DFT results

We ran r²SCAN on the point defect Li_{Cu} in Pt7Cu (Fm-3m) (1/4 substitution) and found that its substitution energy is -1.44 eV.
When the point defect Ge_{As} (3-fold site) in MoNiAs (P-62m) (1/9 substitution) is calculated with r2SCAN+SOC (remark: doubtful: it includes the strain energy of another functional's geometry), the substitution energy is -0.09 eV.
When the point defect Zr_{Nb} in Nb4NiAs (P4/mcc) (1/16 substitution) is calculated with r²SCAN, the substitution energy is -0.33 eV.
When the point defect Ir_{Pt} in pyrite platinum pernitride (1/8 substitution) is calculated with GGA-PBEsol, the substitution energy is 0.38 eV.
When the point defect Pb_{Li} (site 1 of 2) in Li3HTeO4 (P21/m) (1/12 substitution) is calculated with rVV10, the substitution energy is 4.36 eV.
We ran GGA-PBEsol on the point defect Sn_{Ga} (site 3 of 3) in In5Ga3Sb8 (P1) (1/6 substitution) (remark: doubtful) and found that its substitution energy is 0.52 eV.
We ran vdW-DF-C09 on the point defect Pb_{Ag} (site 3 of 4) in Au5Ag4In6 (Cm) (1/12 substitution) (remark: doubtful: it includes the strain energy of another functional's geometry) and found that its substitution energy is -0.37 eV.
When the point defect Hf_{Sr} in SrAgCu2Sb2 (P-3m1) (1/4 substitution) is calculated with PET-OMat-S (machine-learned potential), the substitution energy is 1.73 eV.
We ran LAK on the point defect Cl_{S} (site 3 of 3) in RbTlS5 (Cm) (1/20 substitution) (remark: doubtful: it includes the strain energy of another functional's geometry) and found that its substitution energy is 0.12 eV.
We ran rMS-RPBEl on Ge substituting for Ga (5-fold site) in ScPdGa4 (P21/m) (1 in 16) (remark: doubtful: it includes the strain energy of another functional's geometry) and found that its substitution energy is 0.42 eV.
When the point defect As_{B} in c-boron nitride (1/27 substitution) is calculated with revTPSS (remark: doubtful: it includes the strain energy of another functional's geometry), the substitution energy is 12.72 eV.
We ran GGA-PBEsol on the point defect Bi_{As} (site 1 of 2) in MgHfAs2 (R3m) (1/32 substitution) and found that its substitution energy is 1.61 eV.